Simulation summary

Task: estimate the DFT (PBEsol) result for Zr2CoNi in P21/m (+1% biaxial strain in the (001) plane) (remark: without LO-TO splitting).
Answer: ω_max(Γ) 219 cm^-1

Task: estimate the DFT (r2SCAN) result for chalcopyrite ZnSnN2 in I-42d (+1% biaxial strain in the (001) plane, other dimensions held) (remark: without LO-TO splitting).
Answer: ω_max(Γ) 646 cm^-1

Q: What does HSEsol give for Zn3Cd2In2S8 in F222 (-2.4% biaxial strain in the (001) plane) (remark: without LO-TO splitting)?
A: The ω_max(Γ) is 351 cm^-1.

Q: What does DFT (PBEsol) give for Mg5ZnO6 in P-3m1, no. 164 (at a pressure of 20 GPa) (remark: without LO-TO splitting)?
A: The ω_max(Γ) is 753 cm^-1.